DFT results

Formula  Case  Method  Remark  Result
the gas-phase reaction CHICO → CHI + CO  -  r2SCAN+rVV10//PBE0-D3(BJ)  not checked against measurements; a ground state's spin is unsure  ΔH<sub>r</sub>(T = 298 K) 298.7 kJ/mol
gas-phase reaction AlH2I → AlI + H2  -  r2SCAN+rVV10//PBE0-D3(BJ)  not checked against measurements  ΔH<sub>r</sub>(T = 298 K) 79.1 kJ/mol
gas-phase reaction Al(CH3CH(CH2)CH3)2F → Al(CH3CH(CH2)CH3)2 + F  -  CCSD(T)//PBE0-D3(BJ)  not checked against measurements  ΔH<sub>r</sub>(T = 298 K) 670.8 kJ/mol
gas-phase ligand exchange Al(CH3CH(CH3)O)(CH3)2 + BH3 → AlH(CH3)2 + BH2OCH(CH3)2  -  CCSD(T)//ωB97X-D3(BJ)  not checked against measurements  ΔH<sub>r</sub>(T = 298 K) -11.4 kJ/mol
the gas-phase reaction ScEt3 → ScHEt2 + C2H4  -  PBE0-D3(BJ)  not checked against measurements  298 K reaction enthalpy 132.1 kJ/mol; reaction entropy at 298 K and 1 bar 146 J/(mol K)
gas-phase reaction CH3CH2OH → C2H4 + H2O  -  PBE0-D3(BJ)  not checked against measurements  ΔH<sub>r</sub>(T = 298 K) 64.4 kJ/mol; reaction entropy at 298 K and 1 bar 137 J/(mol K)
gas-phase reaction AsH2(tBu) + NH3 → AsH(tBu)(NH2) + H2  -  CCSD(T)//PBE0-D3(BJ)  not checked against measurements  298 K reaction enthalpy 38.3 kJ/mol
gas-phase oxidative addition Pt(CH3)2(cod) + SiH4 → PtH(SiH3)(CH3)2(cod)  cod: 1,5-cyclooctadiene  PW6B95-D3(BJ)//ωB97X-D3(BJ)  the same calculation in ωB97M-V missed its lab check on transition metals' reaction enthalpies; a species has a lower, rearranged form  ΔH<sub>r</sub>(T = 298 K) 16.6 kJ/mol
gas-phase reaction SeH(NiPr2) → SeH(NHiPr) + propene  -  ωB97M(2)//PBE0-D3(BJ)  not checked against measurements  298 K reaction enthalpy 69.7 kJ/mol
gas-phase reaction Si(CH3)3(OC(CF3)(CHC(CF3)(O))) → Si(CH3)(OC(CF3)(CHC(CF3)(O))) + C2H6  -  optB88-vdW//PBE0-D3(BJ)  not checked against measurements; a ground state's spin is unsure  ΔH<sub>r</sub>(T = 298 K) 159.8 kJ/mol
gas-phase reaction Si(OtBu)4 → Si(OH)(OtBu)3 + Me2C=CH2  -  r2SCAN-D4//PBE0-D3(BJ)  not checked against measurements  298 K reaction enthalpy 67.4 kJ/mol
gas-phase reaction TaF5 + NH3 → TaF4(NH2) + HF  -  CCSD(T)//PBE0-D3(BJ)  not checked against measurements  298 K reaction enthalpy 52.6 kJ/mol
gas-phase reaction Zn(N(CH3)2)(C2H5) → ZnH(C2H5) + CH3NCH2  -  r2SCAN-D4//PBE0-D3(BJ)  not checked against measurements  ΔH<sub>r</sub>(T = 298 K) 109.0 kJ/mol
gas-phase insertion reaction of SiCl<sub>2</sub> with SiCl(CH<sub>3</sub>)<sub>3</sub> giving CH<sub>3</sub>SiCl(CH<sub>3</sub>)SiCl<sub>2</sub>CH<sub>3</sub>  -  ωB97M-V//ωB97X-D3(BJ)  -  ΔH<sub>r</sub>(T = 298 K) -133.5 kJ/mol; Gibbs free energy of reaction at 100 °C and 1 bar -74.5 kJ/mol; Gibbs free energy of reaction at 200 °C and 1 bar -57.6 kJ/mol; Gibbs free energy of reaction at 300 °C and 1 bar -40.8 kJ/mol; Gibbs free energy of reaction at 400 °C and 1 bar -24.1 kJ/mol
the gas-phase reaction PtCl2(CO)2 → PtCl(CO)2 + Cl  -  rev-vdW-DF2//PBE0-D3(BJ)  not checked against measurements  ΔH<sub>r</sub>(T = 298 K) 324.4 kJ/mol
gas-phase reaction H2O + cyclo[CH2SiH2CH2SiH2] → CH3SiH2CH2SiH2OH  second reactant: a molecular model of a carbosilane ring of two Si; surface modeled: a low-k organosilicate  PBE0-D3(BJ)//ωB97X-D3(BJ)  not checked against measurements  ΔH<sub>r</sub>(T = 298 K) -165.6 kJ/mol
gas-phase reaction SiI3N(C(CH3)(NCH3))(CH3) → SiIN(C(CH3)(NCH3))(CH3) + I2  -  CCSD(T)//PBE0-D3(BJ)  not checked against measurements  ΔH<sub>r</sub>(T = 298 K) 249.6 kJ/mol
gas-phase reaction IrH(PF3)4 → Ir(PF3)4 + H  -  rev-vdW-DF2//PBE0-D3(BJ)  not checked against measurements  ΔH<sub>r</sub>(T = 298 K) 335.7 kJ/mol
gas-phase reaction SiH3Br → SiH2 + HBr  -  RPBE//PBE0-D3(BJ)  not checked against measurements  ΔH<sub>r</sub>(T = 298 K) 291.3 kJ/mol
gas-phase reaction Hdmap → CH3N(CH3)CH2CHCH2 + H2O  Hdmap: 1-dimethylamino-2-propanol  optB88-vdW//PBE0-D3(BJ)  not checked against measurements  ΔH<sub>r</sub>(T = 298 K) 65.4 kJ/mol
gas-phase reaction Ir(acac)(CO)2 → Ir(CO)2 + acac  acac: acetylacetonate  ωB97M-V//PBE0-D3(BJ) in PySCF  not checked against measurements; spin-orbit coupling is treated only roughly  ΔH<sub>r</sub>(T = 298 K) 410.3 kJ/mol
gas-phase insertion reaction of SiCl<sub>2</sub> with MoCl<sub>4</sub> giving Mo(SiCl<sub>3</sub>)Cl<sub>3</sub>  -  ωB97M-V//ωB97X-D3(BJ)  this method missed its lab check on transition metals' reaction enthalpies  ΔH<sub>r</sub>(T = 298 K) -157.5 kJ/mol; Gibbs free energy of reaction at 100 °C and 1 bar -92.4 kJ/mol; Gibbs free energy of reaction at 200 °C and 1 bar -74.0 kJ/mol; Gibbs free energy of reaction at 300 °C and 1 bar -55.5 kJ/mol; Gibbs free energy of reaction at 400 °C and 1 bar -37.1 kJ/mol
gas-phase reaction Mo((CH3)3CN)2(N(CH3)2)2 → Mo((CH3)3CN)2(CH3NCH2) + HN(CH3)2  -  r2SCAN+rVV10//PBE0-D3(BJ)  not checked against measurements  ΔH<sub>r</sub>(T = 298 K) 222.1 kJ/mol
gas-phase reaction Al(N(CH3)2)2(iPr-amd) → Al(N(CH3)2)(iPr-amd) + N(CH3)2  iPr-amd: N,N'-diisopropylacetamidinate  r2SCAN-D4//PBE0-D3(BJ)  not checked against measurements  ΔH<sub>r</sub>(T = 298 K) 363.8 kJ/mol